Within DFT (r2SCAN), an O atom (bonded to 2 Ga and 1 Zn; 2.82 Å from the defect) at an O vacancy (charge 0; the missing O was bonded to 1 In and 2 Zn; nearest metals In at 2.0 Å, Zn at 2.2 Å, Zn at 2.6 Å, Ga at 3.1 Å and Ga at 3.3 Å) in amorphous InGaZnO₄ with a low mass density of 4.75 g cm⁻³ (remark: not checked against measurements; a learned potential made the glass; includes a lasting rearrangement of the glass; with the core hole its sign may differ) is found to have an initial-state O 1s binding-energy shift (relative to its element's mean in the defect-free film) of 0.43 eV and an initial-state O 1s binding-energy shift (relative to the same atom without the defect) of 0.38 eV.